Computed values

shorted parallel-plate capacitor made of (0001)-oriented WZ Zn0.67Mg0.33O and (111)-oriented, nitrogen-terminated TaN electrodes, film thickness 8 cation layers, ordered zigzag chains of the minor cation, B1-TaN constrained to the film's in-plane lattice, abrupt junctions, one domain, polarization towards the junction considered / r²SCAN+rVV10 (remark: not checked against measurements; an electrode reconstructed) / areal number density of film Zn to electrode Ta contacts: 7.3 per nm² / minimum d(Zn–Ta) across the interface (film Zn, electrode Ta): 3.33 Å / average Zn(film)–Ta(electrode) contact distance: 3.38 Å / areal number density of film Mg to electrode Ta contacts: 11.0 per nm² / minimum d(Mg–Ta) across the interface (film Mg, electrode Ta): 3.43 Å / average Mg(film)–Ta(electrode) contact distance: 3.58 Å